Simulation summary

compound & case & method & ΔE_ads of NH3 at the RPA level [eV] \\
\hline
CaCu5-type lanthanum pentanickel & (11-21) face, sites: 1 & RPA, on RPBE's structures & -0.96 \\